Calculated properties

Q: What does MACE-MPA-0 (machine-learned potential) give for hexagonal Au2CuSn3 intermetallic [P6_3/mmc, no. 194]?
A: The mean atomic volume is 22.3 Å3/atom.